First-principles data

trigonal Zr3SSe2Te3 (P3m1, No. 156) / r²SCAN+rVV10 / ρ_calc: 5.614 g/cm³ / mean nearest-neighbor separation: 2.761 Å / length of lattice vector a: 3.863 Å / cell length c: 19.38 Å / mean distance between the Zr site and its first-shell neighbors: 2.752 Å